Calculated properties

| Crystal | Symmetry | Case | Theory | Remark | Result | experiment |
|---|---|---|---|---|---|---|
| orthorhombic Zr<sub>2</sub>CuRh | Cmmm | (2,2) superlattice | BEEF-vdW | doubtful | formation energy -0.45 eV/atom | - |
| PdAuIn3 | P2/c | 2 + 2 superlattice | PET-OMat-S (machine-learned potential) | - | cell volume per atom 22.1 Å³ per atom | - |
| Sc2Ti2GaGe | P4mm | 1 + 1 superlattice | DFT-LDA | - | density of states within about 0.4 eV of the Fermi energy 1.077 states/eV per atom; max. atomic spin moment m<sub>s</sub> 0.000 μB | - |
| Mo3Cd | Pm-3n | - | r2SCAN+D3(BJ)-ATM+SOC | doubtful: the average over energy may be far from the value at the Fermi level itself, and can even change the other way | density of states within about 0.4 eV of the Fermi energy 0.603 states/eV per atom | - |
| cubic Ag<sub>4</sub>SbBi | F-43m | - | r2SCAN meta-GGA | - | formation energy 0.15 eV/atom | - |
| tetragonal YSiGe | I-4m2 | (1,1) superlattice | HSE06 hybrid DFT | - | formation energy -0.55 eV/atom | - |
| CuInSe2 | P-4m2 | - | B1WC | - | theoretical energy gap 0.56 eV | CuInSe2 (chalcopyrite, I-42d): band gap 1.04 eV |
| hexagonal ordered Ba<sub>0.5</sub>Sr<sub>0.5</sub>O | P-6m2 | (3,3) superlattice | PET-OMAD-S (machine-learned potential) | - | B<sub>0</sub> 79 GPa | - |
| tetragonal ordered NaSr<sub>0.5</sub>Ca<sub>0.5</sub>Sb | P-4m2 | (1,1) superlattice | QSGW | - | theoretical energy gap 2.72 eV | - |
| InSb<sub>2</sub>Se | - | sheet, bilayer, 0° twist, Sb atop In | rVV10 | - | theoretical energy gap 0.00 eV | - |
| Te<sub>2</sub>As<sub>2</sub>S | - | sheet, bilayer, 180° twist, Te on top of S | PET-MAD-S 1.6+D3(BJ) (machine-learned potential) | - | interlayer binding energy of the bilayer 0.341 J m-2 | - |
| In2H2SeS | P-1 | 2 + 2 superlattice | r2SCAN+D3(BJ) | - | formation energy -0.45 eV/atom | - |